{"formula": "TiVO4", "sg": "No. 119", "case": "F222 before optimization", "xc": "DFT (PBEsol)", "formation energy [eV atom⁻¹]": -2.76}